DFT results

Formula  Symmetry  System  Functional  Remark  Electron band mass [m0]
orthorhombic Hg1 Mg2 S1 Te3 Zn1  Pmm2  +0.5% (001) biaxial strain  GGA-PBEsol  -  0.11
trigonal C8 Ge1 Si7  P3m1  -  GGA-PBE  -  0.36
trigonal LaYSc₂O₆ (lanthanum yttrium scandium oxide)  P3̄m1  +3.6% shear deformation between [112̄0] and [0001]  GGA-PBEsol  -  0.95
orthorhombic germanium monosulfide  Pnma  -  rVV10  doubtful  0.32
rhombohedral Pb6 Se1 Sn1 Te6  R3m  -  GGA-PBE  doubtful  0.14
monoclinic HgMnTe₂ (mercury manganese telluride)  Cm  -  GGA-PBEsol  -  0.08
trigonal Cd5 S5 Se1 Zn1  P3m1  -  LAK  -  0.18
trigonal YBiAl₂O₆ (yttrium bismuth aluminum oxide)  P3̄m1  -  r²SCAN  -  0.46